Simulation summary

With DFT-r2SCAN, we obtain for crystalline OsTc deposited on amorphous HfO₂, interfacial oxygen 7 nm⁻² (remark: a learned potential made the glass; this method failed its lab check) an effective work function (EWF) of 5.384 eV.
With DFT-r2SCAN, we obtain for Bi3In on amorphous HfO2 (remark: a learned potential made the glass; this method failed a lab check: effective work function on HfO₂) an effective work function (EWF) of 4.098 eV.
With DFT-r2SCAN, we obtain for Ta3Sc on amorphous ZrO2 (remark: a learned potential made the glass; this method failed a lab check: effective work function on HfO₂) an effective work function (EWF) of 3.744 eV.
With DFT-r2SCAN, we obtain for crystalline Pd₃Mo deposited on amorphous HfO₂ (remark: a learned potential made the glass; this method failed its lab check) an effective work function (EWF) of 4.575 eV.
With DFT-r2SCAN, we obtain for TaV on amorphous SiO2 (remark: a learned potential made the glass) an effective work function (EWF) of 4.152 eV, a work function of the separated electrode of 3.930 eV and a W_sep (unrelaxed) of 2.381 J/m^2.
Calculations on crystalline YZrN₂ deposited on amorphous Al₂O₃, interfacial oxygen 7 nm⁻² with DFT-r2SCAN (remark: a learned potential made the glass; this method failed its lab check) yield an effective work function (EWF) of 6.183 eV.
Calculations on crystalline WAlN₂ deposited on amorphous ZrO₂, interfacial oxygen 2 nm⁻² with DFT-r2SCAN (remark: a learned potential made the glass; this method failed its lab check) yield an effective work function (EWF) of 3.698 eV.
Calculations on crystalline Os₃Re deposited on amorphous ZrO₂, interfacial oxygen 4.5 nm⁻² with DFT-r2SCAN (remark: a learned potential made the glass; this method failed its lab check) yield an effective work function (EWF) of 4.938 eV.
Calculations on crystalline Pt deposited on amorphous ZrO₂, interfacial oxygen 7 nm⁻² with DFT-r2SCAN (remark: a learned potential made the glass; this method failed its lab check) yield an effective work function (EWF) of 6.584 eV.
Calculations on crystalline Al deposited on amorphous Al₂O₃ with DFT-r2SCAN (remark: a learned potential made the glass; this method failed its lab check) yield an effective work function (EWF) of 3.520 eV.
Calculations on largely disordered Y₃Ir deposited on amorphous Al₂O₃, interfacial oxygen 2 nm⁻² with DFT-r2SCAN (remark: a learned potential made the glass; this method failed its lab check) yield an effective work function (EWF) of 3.209 eV.
With DFT-r2SCAN, we obtain for largely disordered Y deposited on amorphous Al₂O₃, interfacial oxygen 4.5 nm⁻² (remark: a learned potential made the glass; this method failed its lab check) an effective work function (EWF) of 3.253 eV.
With DFT-r2SCAN, we obtain for largely disordered La deposited on amorphous Al₂O₃, interfacial oxygen 7 nm⁻² (remark: a learned potential made the glass; this method failed its lab check) an effective work function (EWF) of 3.096 eV.
With DFT-r2SCAN, we obtain for BeNb deposited on amorphous HfO₂ (remark: a learned potential made the glass; this method failed a lab check: effective work function on HfO₂) an effective work function (EWF) of 3.612 eV.
Calculations on crystalline Sc deposited on amorphous HfO₂ with DFT-r2SCAN (remark: a learned potential made the glass; this method failed its lab check) yield an effective work function (EWF) of 3.437 eV.
With DFT-r2SCAN, we obtain for crystalline Mo3Pt on amorphous HfO2 (remark: a learned potential made the glass; this method failed its lab check) an effective work function (EWF) of 4.075 eV.
With DFT-r2SCAN, we obtain for crystalline Ta₃Hf deposited on amorphous Al₂O₃, interfacial oxygen 4.5 nm⁻² (remark: a learned potential made the glass; this method failed its lab check) an effective work function (EWF) of 3.960 eV.
Calculations on crystalline NbAlN2 on amorphous HfSiO4 with 7 O/nm² between them with DFT-r2SCAN (remark: a learned potential made the glass; this method failed its lab check) yield an effective work function (EWF) of 4.959 eV.
With DFT-r2SCAN, we obtain for CaW deposited on amorphous Al₂O₃ (remark: a learned potential made the glass; this method failed a lab check: effective work function on HfO₂) an effective work function (EWF) of 3.330 eV.
Calculations on largely disordered BePt on amorphous ZrO2 with DFT-r2SCAN (remark: a learned potential made the glass; this method failed its lab check) yield an effective work function (EWF) of 4.248 eV.
With DFT-r2SCAN, we obtain for crystalline MoVN₂ deposited on amorphous ZrO₂, interfacial oxygen 2 nm⁻² (remark: a learned potential made the glass; this method failed its lab check) an effective work function (EWF) of 4.325 eV.
Calculations on TaSi on amorphous ZrO2 with DFT-r2SCAN (remark: a learned potential made the glass; this method failed a lab check: effective work function on HfO₂) yield an effective work function (EWF) of 4.058 eV.
Calculations on Ir3Zn on amorphous Al2O3 with DFT-r2SCAN (remark: a learned potential made the glass; this method failed a lab check: effective work function on HfO₂) yield an effective work function (EWF) of 4.327 eV.
Calculations on crystalline Ta₃Hf deposited on amorphous ZrO₂, interfacial oxygen 4.5 nm⁻² with DFT-r2SCAN (remark: a learned potential made the glass; this method failed its lab check) yield an effective work function (EWF) of 3.675 eV.
Calculations on WZr deposited on amorphous SiO₂ with DFT-r2SCAN (remark: a learned potential made the glass) yield an effective work function (EWF) of 3.724 eV, a work function of the separated electrode of 3.307 eV and a W_sep (unrelaxed) of 2.859 J/m^2.
With DFT-r2SCAN, we obtain for crystalline MoNb on amorphous ZrO2 with 7 O/nm² between them (remark: a learned potential made the glass; this method failed its lab check) an effective work function (EWF) of 4.193 eV.
With DFT-r2SCAN, we obtain for Zr₃Hf deposited on amorphous Al₂O₃ (remark: a learned potential made the glass; this method failed a lab check: effective work function on HfO₂) an effective work function (EWF) of 3.727 eV.
With DFT-r2SCAN, we obtain for crystalline Mo3Ti on amorphous Al2O3 with 4.5 O/nm² between them (remark: a learned potential made the glass; this method failed its lab check) an effective work function (EWF) of 4.252 eV.
With DFT-r2SCAN, we obtain for crystalline MoYN₂ deposited on amorphous HfO₂, interfacial oxygen 7 nm⁻² (remark: a learned potential made the glass; this method failed its lab check) an effective work function (EWF) of 4.539 eV.
Calculations on crystalline HfNbN₂ deposited on amorphous HfO₂ with DFT-r2SCAN (remark: a learned potential made the glass; this method failed its lab check) yield an effective work function (EWF) of 4.235 eV.
Calculations on crystalline W₃AlN₄ deposited on amorphous HfO₂, interfacial oxygen 7 nm⁻² with DFT-r2SCAN (remark: a learned potential made the glass; this method failed its lab check) yield an effective work function (EWF) of 4.767 eV.
Calculations on CrCu on amorphous HfO2 with DFT-r2SCAN (remark: a learned potential made the glass; this method failed a lab check: effective work function on HfO₂) yield an effective work function (EWF) of 3.943 eV.